Q: What does DFT-r2SCAN give for orthorhombic CoCeB4 (space group Pbam)?
A: The largest site-resolved magnetic moment is 1.22 μ_B, the Js is 0.00 T, the modulus of the electron spin polarization P(EF) is 0.00 % and the energy of the lowest non-ferromagnetic order relative to the ferromagnetic state is -63 meV per magnetic atom.

Q: What does DFT-PBEsol give for trigonal RuCo2Mg3 (space group P-3m1)?
A: The largest site-resolved magnetic moment is 1.21 μ_B, the Js is 0.00 T, the modulus of the electron spin polarization P(EF) is 0.00 % and the energy of the lowest non-ferromagnetic order relative to the ferromagnetic state is -14 meV per magnetic atom.

Q: What does DFT-r2SCAN give for Y2CoRu3 (space group R-3m)?
A: The largest site-resolved magnetic moment is 1.59 μ_B, the Js is 0.09 T, the modulus of the electron spin polarization P(EF) is 29 % and the energy of the lowest non-ferromagnetic order relative to the ferromagnetic state is 29 meV per magnetic atom.

Q: What does r2SCAN+U give for tetragonal MnSr3O5 (space group P4cc) (remark: the magnetic order is undecided)?
A: The largest site-resolved magnetic moment is 2.34 μ_B, the Js is 0.25 T and the energy of the lowest non-ferromagnetic order relative to the ferromagnetic state is 1 meV per magnetic atom.

Q: What does DFT-r2SCAN give for triclinic GaCu3O3 (space group P1)?
A: The largest site-resolved magnetic moment is 0.58 μ_B, the Js is 0.00 T and the modulus of the electron spin polarization P(EF) is 0.00 %.

Q: What does r2SCAN+rVV10 give for Cu3SnO5 (space group P63/mmc) (remark: the magnetic order is undecided)?
A: The largest site-resolved magnetic moment is 0.59 μ_B, the Js is 0.14 T, the modulus of the electron spin polarization P(EF) is 5 % and the energy of the lowest non-ferromagnetic order relative to the ferromagnetic state is 0.0 meV per magnetic atom.

Q: What does r2SCAN+rVV10 give for monoclinic OsSb2O7 (space group P2_1/c)?
A: The largest site-resolved magnetic moment is 0.65 μ_B, the Js is 0.00 T, the modulus of the electron spin polarization P(EF) is 0.00 % and the energy of the lowest non-ferromagnetic order relative to the ferromagnetic state is -28 meV per magnetic atom.

Task: estimate the DFT-r2SCAN result for orthorhombic RuInO3 (space group Pnma).
Answer: largest site-resolved magnetic moment 0.62 μ_B, Js 0.21 T, modulus of the electron spin polarization P(EF) 100 % and energy of the lowest non-ferromagnetic order relative to the ferromagnetic state 19 meV per magnetic atom